DFT results

According to harmonic transition-state theory on RPBE//rev-vdW-DF2, the reaction Ru(C2H5)Cp(CO)2* → Ru(CH3CH)Cp(CO)2* + H* on Ru(0001) precovered with 1.9 (Cp) per nm² (surface cell area 1.59 nm²) (remark: may be too fast, as any rise to the separated fragments isn't counted) has a base-10 logarithm of the reaction probability per incident gas molecule at 300 °C, if not blocked by the layer of -13.0.
At the harmonic transition-state theory on optB88-vdW//rev-vdW-DF2 level, Si2H6* → SiH3SiH2* + H* on acac-precovered Rh(111) (1.9 acac/nm²) (1.57 nm² cell, acac: acetylacetonate) (remark: the same calculation in rev-vdW-DF2 missed its lab check on clean surfaces' barriers; any barrier to entering the layer is left out; the saddle is mainly another motion than the bond's breaking) shows a base-10 logarithm of the reaction probability per incident gas molecule at 300 °C, if not blocked by the layer of -5.1.
According to harmonic transition-state theory on RPBE//rev-vdW-DF2, BH3* → BH2* + H* on Mo(110) precovered with 8.9 Cl/nm² (surface cell area 1.12 nm²) (remark: any barrier to entering the layer is left out) has a base-10 logarithm of the reaction probability per incident gas molecule at 300 °C, if not blocked by the layer of -3.8.
According to harmonic transition-state theory on RPBE//rev-vdW-DF2, the reaction Al(CH3CH(CH2)CH3)2(Cp)* → Al(CH3CH(CH2)CH3)(Cp)* + CH3CH(CH2)CH3* on Al-terminated θ-CuAl2(001) has a common logarithm of the reaction probability per molecule striking the surface from the gas at 300 °C of -12.9.
According to harmonic transition-state theory on optB88-vdW//rev-vdW-DF2, NH3* → NH2* + H* on EtCp-precovered Ir(111) (1.9 EtCp/nm²) (surface cell area 1.61 nm²) (remark: the same calculation in rev-vdW-DF2 missed its lab check on clean surfaces' barriers; any barrier to entering the layer is left out) has a base-10 logarithm of the reaction probability per incident gas molecule at 300 °C, if not blocked by the layer of -4.9.
At the harmonic transition-state theory on RPBE//rev-vdW-DF2 level, the dissociation of adsorbed MoCl5 into adsorbed MoCl4 and Cl on Mo-covered, Si-terminated tetragonal MoSi2(112) (19.4 Mo nm⁻²) (surface cell area 1.24 nm²) (remark: the saddle has no imaginary mode on a rigid slab; may be too fast, as any rise to the separated fragments isn't counted; further bonds break past the saddle) shows a common logarithm of the reaction probability per molecule striking the surface from the gas at 300 °C of 0.0.